{"compound": "(010) W5Re2O22 surface", "space_group": "Cmc21, orthorhombic", "method": "r2SCAN+U+rVV10", "remark": "the crystal distorts in a learned potential", "semilocal electron affinity [eV]": 6.79, "semilocal ionisation energy [eV]": 8.26}
{"compound": "Sr2Pd6Si", "space_group": "R-3m, rhombohedral", "method": "r²SCAN", "shear modulus [GPa]": 31, "Young's modulus [GPa]": 84}
{"compound": "Y4NiAu3Pb4", "space_group": "P-43m, cubic", "method": "r²SCAN", "volume [Å³/atom]": 25.3}
{"compound": "CaPbTe2", "space_group": "R-3m, rhombohedral", "system": "H_i center", "method": "r2SCAN+rVV10, against HSE06's band edges", "defect's donor level, below the conduction-band bottom [eV]": 1.23, "defect's acceptor level, above the valence-band top [eV]": 0.80, "defect's deepest level, from the nearer band edge [eV]": 0.80, "formation energy of interstitial H⁺ at the valence-band top [eV]": 1.29}
{"compound": "Li4Zn3S5", "space_group": "R3m, rhombohedral", "system": "P_S center", "method": "the study of a defect (r2SCAN, along one configuration coordinate)", "defect's Huang-Rhys factor": 16.0}
{"compound": "Sr2MnTiO6", "space_group": "P4/mbm", "method": "HSE06", "computed least direct gap [eV]": 1.82}
{"compound": "(001) Ti3CuAu2 surface", "space_group": "P4/nmm, tetragonal", "method": "r²SCAN", "surface energy [J/m2]": 1.44}
{"compound": "PbFCl-type PbIF", "method": "r2SCAN+rVV10", "energy of formation [eV/atom]": -1.69}
{"compound": "La5RhTe4", "space_group": "P4/nmm, tetragonal", "method": "PBEsol", "shear modulus [GPa]": 25, "Young's modulus [GPa]": 66}
{"compound": "orthorhombic CaHfO3", "space_group": "Pnma, orthorhombic", "method": "PBE0", "volume [Å³/atom]": 12.7}
{"compound": "CsTmCdTe3", "space_group": "Cmcm, orthorhombic", "method": "G0W0 with the Wannier-Mott model (from r2SCAN)", "remark": "with the binding by the Wannier-Mott model; 4f levels left out", "computed optical gap by G0W0 and the Bethe-Salpeter equation [eV]": 2.80, "energy of the lowest direct exciton by G0W0 and the Bethe-Salpeter equation [eV]": 2.84, "observed": "band gap 2.01 eV (orthorhombic)"}
{"compound": "La6Rh5", "space_group": "P-31m", "method": "r²SCAN", "bulk modulus [GPa]": 69}
{"compound": "Hf4N", "space_group": "P-3m1, trigonal", "method": "r²SCAN", "net moment [μB/atom]": 0.00}
{"compound": "K4B9C14N5", "space_group": "R3, rhombohedral", "method": "r²SCAN", "density [g/cm³]": 1.94, "energy above competing phases [meV/atom]": 34, "cohesive energy [eV/atom]": 6.46}
{"compound": "WOsB4", "space_group": "Pmmn", "method": "r²SCAN", "bulk modulus [GPa]": 336}
{"compound": "SrHgTe2", "space_group": "I4/mcm, tetragonal", "method": "r2SCAN+rVV10", "density [g/cm³]": 7.35, "energy above competing phases [meV/atom]": 75, "cohesive energy [eV/atom]": 2.95}